Computed values

r2SCAN+rVV10 predicts that Ru_6 on clean RuO2(110) (lowest form found, unreacted with the surface) (remark: this method missed its lab check; rests on an intact structure that is metastable against reacting with the surface; the slab's magnetism may be an artefact) has an energy to split into adsorbed clusters of 4 and 2 atoms of 2.03 eV and an energy to split into adsorbed clusters of 3 and 3 atoms of 2.66 eV.

ωB97M-V//ωB97X-D3(BJ) gives the gas-phase dissociative electron attachment e⁻ + SnH2(NMe2) → SnH2 + NMe2⁻ (remark: not checked against measurements) a thermochemical threshold energy at 0 K of 1.08 eV.